PBE+D3(BJ) run on HfSnP₂Cl₂ (space group Pm), using the HfSnP₂Br₂ cell parameters finished: density of states within about 0.2 eV of the Fermi level = 0.327 states/eV per atom
MACE-MPA-0 (machine-learned potential) run on ZrSi₂Ge₃ (space group I4̄m2) finished: volume = 23.7 Å³/atom
LDA run on Ti₅Ge₃ (space group P6₃/mcm) finished: density of states within about 0.4 eV of the Fermi level = 0.731 states/eV per atom
r2SCAN run on ordered W₀.₅Mo₀.₅O₃ (space group Amm2) (remark: doubtful) finished: hole mass (harmonic mean over directions) = 1.694 m_e
PBEsol run on ZnCdC₂O₆ (space group R3̄) finished: volume = 10.4 Å³/atom
PET-OMAD-S (machine-learned potential) run on Sn4S5Se3 (space group Cm) (remark: doubtful: it includes the strain energy of another functional's geometry) finished: formation energy = -0.39 eV/atom
PBEsol run on WSiC₂ (space group Pmn2₁), under biaxial strain of +2.25% in the (010) plane, other dimensions fixed finished: mean distance to the nearest neighbour = 1.941 Å, shortest distance from C to its first shell of neighbours = 1.912 Å, longest distance from C to its first shell of neighbours = 2.123 Å
PBE run on gadolinium aluminate (space group R3̄c), uniaxial [11̄00] strain of +1% (remark: doubtful: the cells may differ in a second way, such as a distortion that only some of them made, so their differences needn't come from the stated change) finished: mean transverse strain = -0.138 %